At the GGA-PBE level, monoclinic VPd3Ni2SiGe2 (Pm) shows a calculated energy gap of 0.00 eV.